Calculated properties

With ωB97M-V//r²SCAN+rVV10, we obtain for the reaction [C4H9S]* + ZnEt2 → Et* + [C4H9S]ZnEt (ZnEt2 = diethylzinc) at a full inhibitor layer of butanethiol (bound by BuSH + OH* → C4H9S* + H2O; 3.3 per nm²) on a-HfO2 with a surface OH coverage of 6.7 per nm² (1.19 nm² cell) (remark: not checked against measurements; one patch of a glass that a learned potential made) a net reaction energy with reactants and products at infinite separation of 0.84 eV.